At the r²SCAN level, MnPd₈ in I4/mmm, tetragonal shows a calculated bandgap energy of 0.0 eV.
At the r²SCAN level, the LiSiBO₄(101) surface in Pc, monoclinic shows an E_surf of 0.9 J m⁻².
At the r²SCAN level, Ca₅VP₄ in Pmc2₁, orthorhombic shows a maximum local magnetic moment of 2.21 μB, a magnetization of 0.00 T and an energy gain of the FM state over the most stable alternative spin configuration of -36 meV per magnetic atom.
According to r2SCAN+rVV10, RuSnSi₂As₅ in Pbca, orthorhombic has a formation energy of -0.1 eV atom⁻¹.
According to r²SCAN, Hf₃Si₅ in I4₁/amd, tetragonal has a mean atomic volume of 16 Å3/atom.
At the r2SCAN+rVV10 level, V₂MoO₈ in P1̄, triclinic (no spin) shows a formation energy of -2.3 eV atom⁻¹.
At the r2SCAN+U level, CoFe₃In₃HfO₁₂ in P6₃mc, hexagonal shows a ρ of 6.65 g/cm3 and a decomposition energy (negative if stable) of 44 meV per atom.
According to r²SCAN, the ordered BeTe₀.₇₅Se₀.₂₅(100) surface in P4̄m2, tetragonal has an E_surf of 0.4 J m⁻².
According to r2SCAN+U, the LuFe₂CrO₆(0001) surface in R3, rhombohedral has an E_surf of 1.4 J m⁻².
According to r2SCAN+rVV10, Zn3O2S in P3 has a calculated minimum vertical gap between the valence and conduction bands of 1.42 eV.
At the r2SCAN+rVV10 level, MgZrSe₃ in Fddd, orthorhombic shows a calculated bandgap energy of 0.7 eV.
At the r²SCAN level, SrZr₂NbN₅ in Pnma, orthorhombic shows a ρ of 6.06 g/cm3, a decomposition energy (negative if stable) of -5 meV per atom and a cohesive energy of 6.37 eV atom⁻¹.